Computed values

Q: What does HSE06-D3(BJ)//r2SCAN+rVV10 with a CCSD(T) cluster correction give for the etch step (*O)2SiF2 + Cl(g) → (*O)SiClF2 + *O• (Cl• breaking the Si-O back bond, from the Si side; once the site has reacted with 1 HF) on α-cristobalite SiO2(101) with 4.9 F per nm² (1.63 nm² cell) (remark: this method missed its lab check on barriers; semilocal DFT tends to lower or remove radicals' barriers; without the halogen atom's spin-orbit coupling)?
A: The transition-state energy vs. reactants at infinite separation is 1.94 eV.

Q: What does PBE0-D3(BJ) on r2SCAN+rVV10 geometries give for the reaction Si-H + H2S → Si-SH + H2 of one molecule with one Si-H bond in hydrogenated amorphous silicon carbide (SiC:H) with 42% H (modelled as Si40C44H60) (mean over 3 typical bonds) (remark: barely checked against measurements; the glass is a bond-switching model; probably about 0.2 eV too low, to judge by coupled cluster on molecules)?
A: The ΔE‡ (relative to the separated gas molecule and glass) is 2.35 eV and the activation energy relative to the molecule's lowest-energy state next to the bond is 2.34 eV.

Task: estimate the rev-vdW-DF2//r2SCAN+rVV10 result for the etch step (*NH)2(*O)Si(OH) + HF(g) + NH3(g) → (*NH)2SiF(OH) + *OH + NH3(g) (HF breaking the Si-O back bond, with NH3 as the proton's relay) on amorphous Si2N2O with 1.7 NH2, 3.4 OH and 3.4 NH per nm² (at the Si that starts bonded to O at 1.62, O at 1.66, N at 1.70 and N at 1.73 Å, whose 1.66 Å bond breaks, 1.18 nm² cell) (remark: r2SCAN+rVV10 missed its lab check on barriers; a higher saddle may lie on the way; its edge-sharing tetrahedra may be unusually reactive; one patch of a glass that a learned potential made; one site of one small amorphous model; the surface is metastable, as it has a lower form).
Answer: relative TS energy (separated reactants = 0) -0.38 eV and ΔE‡_rev (adsorbed products → TS) 0.92 eV

Q: What does rev-vdW-DF2 on r2SCAN+rVV10 geometries give for the reaction Si-O + H2S → Si-SH + H-O of one molecule with one Si-O bond in OH-containing amorphous SiO2 (OH/Si molar ratio 1/6, cell composition Si36O75H6) (search over bonds of this kind, lowest result) (remark: barely checked against measurements; the glass is a bond-switching model; probably about 0.2 eV too low, to judge by coupled cluster on molecules)?
A: The ΔE‡ (relative to the separated gas molecule and glass) is 0.89 eV.

Q: What does PBE0-D3(BJ) on r2SCAN+rVV10 geometries give for the reaction Si-O + H2S → Si-SH + H-O of one molecule with one Si-O bond in H-containing amorphous SiOCN (11 at.% H, simulated as Si40O40N18C10H14) (one representative site, d(Si–O) = 1.62 Å, ∠Si–O–Si = 120°, attacked Si bound to 3 O + 1 N, leaving O to 2 Si) (remark: barely checked against measurements; the glass is a bond-switching model; probably about 0.2 eV too low, to judge by coupled cluster on molecules; the attacked bond doesn't fully break)?
A: The ΔE‡ (relative to the separated gas molecule and glass) is 2.59 eV and the activation energy relative to the molecule's lowest-energy state next to the bond is 3.07 eV.

Task: estimate the r2SCAN on r2SCAN+rVV10 geometries result for the reaction Si-CH3 + CH3OH → Si-OCH3 + CH4 of one molecule with one Si-CH3 bond in low-k organosilicate glass (SiCOH) with a 1:1 CH3:Si ratio (Si22C22O33H66 supercell) (mean value for 3 representative bonds) (remark: barely checked against measurements; the glass is a bond-switching model; probably about 0.2 eV too low, to judge by coupled cluster on molecules).
Answer: ΔE‡ (relative to the separated gas molecule and glass) 2.21 eV and activation energy relative to the molecule's lowest-energy state next to the bond 2.08 eV

Q: What does r2SCAN+rVV10 give for the etch step (*N)2(*NH)Si(NH2) + HF(g) + NH3(g) → (*N)(*NH)SiF(NH2) + *NH + NH3(g) (HF breaking the Si-N back bond (to *N), with NH3 as the proton's relay) on amorphous Si3N4 with 4.3 NH2 and 4.3 NH per nm² (at the Si that starts bonded to N at 1.71, N at 1.71, N at 1.81 and N at 1.85 Å, whose 1.81 Å bond breaks, 1.16 nm² cell) (remark: this method missed its lab check on barriers; a lower path may exist; its edge-sharing tetrahedra may be unusually reactive; one patch of a glass that a learned potential made; one site of one small amorphous model; the surface is metastable, as it has a lower form)?
A: The relative TS energy (separated reactants = 0) is 0.38 eV and the ΔE‡_rev (adsorbed products → TS) is 1.00 eV.

Q: What does r2SCAN on r2SCAN+rVV10 geometries give for the reaction Ga-O + H2S → Ga-SH + H-O of one molecule with one Ga-O bond in amorphous Ga2O3 (at one 1.91 Å bond picked for a low transition state, with the attacked Ga bonded to 5 O, and the leaving O to 3 Ga at angles of 120° and 121° to the bond) (remark: barely checked against measurements; a learned potential made the glass; other bonds change too; probably about 0.2 eV too low, to judge by coupled cluster on molecules; the search is unsure in glasses with a metal; the attacked bond doesn't fully break)?
A: The ΔE‡ (relative to the separated gas molecule and glass) is 1.04 eV and the activation energy relative to the molecule's lowest-energy state next to the bond is 0.64 eV.